Calculated properties

* GeSi2N4 (Pm), +1.6% biaxial strain in the (001) plane: PBE0@PBE theoretical min. direct gap 5.745 eV
* tetragonal GaAlSb$_{2}$ (P-4m2): GGA-PBE theoretical min. direct gap 0.344 eV
* WO3 (Pm-3m), +2% uniaxial strain along [001], other dimensions held: HSE06@PBE theoretical min. direct gap 3.097 eV; vs observed: unstrained WO3 (P21/c): smallest direct gap = 3.5 eV (direct optical gap, photoelectrochemical)
* monoclinic In$_{2}$Si$_{2}$O$_{7}$ (C2/m), +2.4% uniaxial strain along [100], other dimensions held: HSE06@PBE theoretical min. direct gap 4.537 eV
* monoclinic Li$_{4}$Cl$_{3}$Br (C2/m), -1.2% biaxial strain in the (010) plane: GGA-PBEsol theoretical min. direct gap 5.650 eV
* tetragonal SrLi$_{4}$Se$_{2}$I$_{2}$ (P4/mmm): PBE0@PBE theoretical min. direct gap 3.864 eV
* InGa2AlO6 (R3), -4.5% biaxial strain in the (0001) plane, other dimensions held: PBE+D3 theoretical min. direct gap 3.678 eV
* rhombohedral SnMg$_{2}$GeO$_{6}$ (R3): GGA-PBE theoretical min. direct gap 2.521 eV
* rhombohedral MgGeSn$_{2}$O$_{6}$ (R3): HSE06 theoretical min. direct gap 3.249 eV
* rutile TiO$_{2}$, +3% uniaxial strain along [001], other dimensions held: GGA-PBEsol theoretical min. direct gap 1.751 eV; vs observed: unstrained TiO2 (rutile, P42/mnm): smallest direct gap = 3.2 eV
* orthorhombic TiLa$_{2}$O$_{5}$, -1% biaxial strain in the (010) plane: r2SCAN0 theoretical min. direct gap 6.394 eV
* 4H-ZnS, +0.8% biaxial strain in the (0001) plane: HSE03 theoretical min. direct gap 3.231 eV; vs observed: unstrained ZnS (4H, P63mc): band gap = 3.85 eV
* trigonal ZnHgS$_{2}$ (P3m1), +1% biaxial strain in the (10-10) plane, other dimensions held: GGA-PBE theoretical min. direct gap 0.476 eV
* cubic SiC$_{7}$ (P-43m): LDA theoretical min. direct gap 2.829 eV
* trigonal Pb$_{2}$CdTe$_{3}$ (P-3m1): rSCAN theoretical min. direct gap 1.132 eV
* YScGaN3 (P3m1), +1% uniaxial strain along [11-20]: revPBE theoretical min. direct gap 1.807 eV
* ZrSSe, nanosheet: LDA theoretical min. direct gap 1.144 eV
* CdZn2S3 (P3m1): LDA theoretical min. direct gap 1.321 eV
* orthorhombic AuCsTe (Pmma), -1.2% biaxial strain in the (001) plane: mBJ theoretical min. direct gap 1.938 eV
* cubic TiPbO$_{3}$ (Pm-3m): PBEsol0 theoretical min. direct gap 3.494 eV
* CdMgZn2Se4 (P-42m): HSE06@PBE theoretical min. direct gap 2.103 eV
* rhombohedral AlGaLu$_{2}$O$_{6}$ (R3): HSEsol theoretical min. direct gap 5.801 eV
* rock-salt CaS, +2.4% biaxial strain in the (111) plane, other dimensions held: GW (G₀W₀@PBE) theoretical min. direct gap 5.072 eV; vs observed: unstrained CaS (Fm-3m): smallest direct gap = 5.3 eV
* tetragonal SnHfSr$_{2}$O$_{6}$ (P4/mmm): HSE06@PBE theoretical min. direct gap 4.827 eV
* tetragonal GeSi$_{5}$N$_{8}$ (I-4): GFN1-xTB (tight binding) theoretical min. direct gap 3.896 eV
* orthorhombic PbAs$_{2}$S$_{4}$ (Pnma): LDA theoretical min. direct gap 0.868 eV
* rutile-type MnF$_{2}$: HSE03 theoretical min. direct gap 4.641 eV, largest atomic spin magnetic moment 4.638 Bohr magnetons; vs observed: band gap = 9.0 eV (rutile), ordered moment = 5 μB (rutile, for Mn)
* rhombohedral Ta$_{2}$AgLiO$_{6}$ (R3), -1% biaxial strain in the (0001) plane: LDA theoretical min. direct gap 2.223 eV
* trigonal Ga$_{3}$InS$_{4}$ (P3m1), +2% biaxial strain in the (0001) plane: r2SCAN+D3(BJ) theoretical min. direct gap 1.385 eV
* trigonal AlLuP$_{2}$ (P3m1), on the lattice of ScAlP2: GGA-PBE theoretical min. direct gap 1.743 eV
* GeScSb3S7 (P3m1), -1% uniaxial strain along [0001]: rVV10 theoretical min. direct gap 0.627 eV
* monoclinic PtTiS$_{2}$Se$_{2}$ (P2/m): HSEsol theoretical min. direct gap 1.009 eV